Computed values

rock-salt RbF was studied in r2SCAN meta-GGA, where its Poisson's ratio from the Hill-averaged bulk and shear moduli equals 0.298, its vL (polycrystal) equals 3.557 km s⁻¹, its aggregate shear-wave velocity VS equals 1.909 km s⁻¹ and its elastic-constant Debye temperature TD equals 225.2 K. In experiments on it, the Poisson's ratio is 0.299 (rock salt, 295 K, Hill average of single-crystal constants, ultrasonic pulse), the longitudinal speed of sound is 3.42 km/s (rock salt, polycrystal), the transverse speed of sound is 1.828 km/s (rock salt, 295 K, Hill average of single-crystal constants, ultrasonic pulse) and the Debye temperature is 212 K (NaCl structure, 298 K, from elastic constants).